DFT results

| formula | system | theory | D(E) averaged from about 0.2 eV below to about 0.2 eV above E_F [states/eV per atom] | binding energy per unit area between the two layers [J m-2] |
|---|---|---|---|---|
| TaS2 | 2D form, 2L, parallel orientation, S eclipsing S | DFT (LDA) | 0.738 | 0.122 |